DFT results

| Compound | Case | Method | Remark | Result |
|---|---|---|---|---|
| aqueous conversion of [Cu(C2O4)2(H2O)]²⁻ (square pyramidal, doublet, ligand bound by 4 carboxyl O) to [Cu(C2O4)2(H2O)2]²⁻ (octahedral, doublet, ligand bound by 4 carboxyl O) | balanced by liquid water; ligand, in any protonation state: oxalate | ωB97M-V/SMD//B3LYP-D4 with no outer waters | not checked against measurements | standard ΔG at 25 °C 25.9 kJ mol⁻¹ |
| RuCp2 adsorbed on hydroxylated wurtzite ZnO(10-10), with 3.0 terminal OH, 3.0 bridging OH and 3.0 H2O per nm² | coverage 0.75 per nm², intact | RPBE-D3//r²SCAN+rVV10 | not checked against measurements | adsorption energy E_ads (negative = exothermic) -0.70 eV |